PET-MAD-S 1.6 (machine-learned potential) predicts that SnGe2Si in Cm (R3m order with 25% unlike pairs) has an energy relative to the Cm ordering with 62% unlike pairs of 24.20 meV/atom.